Computed values

At the GGA-PBEsol level, Bi substituting for Ge (site 2 of 2) in HfZrGe2O8 in I-4 (1 in 4) (remark: doubtful: the moment doesn't fit the electron count, so bands are partly filled on this k-mesh) shows a total magnetization of the cell of 0.866 μ_B and a largest atomic spin magnetic moment of 0.153 μ_B. According to GGA-PBE, Hf substituting for Zr (site 1 of 2) in ZrSiC2 in P3m1 (1 in 8) (remark: doubtful: it includes the strain energy of another functional's geometry) has a substitution energy of -0.11 eV. At the GGA-PBEsol level, a cadmium dopant on a tin site (Cd_Sn) (5-fold site) in NaSn5 in P-42_1m (10% Cd substitution) shows a lattice constant a of 6.315 Å, a lattice parameter c of 8.482 Å, an average of the 5 shortest interatomic distances from the doping site of 2.906 Å and a per-atom volume change ΔV/V_0 of -2.776 %. At the r²SCAN level, a neutral vacant nitrogen site (Va_N) (site 3 of 3) in YSc5N6 in P-3m1 (periodic cell with 36 atoms) shows a density of states N(E) averaged over approximately E_F ± 0.4 eV of 0.098 states/eV per atom.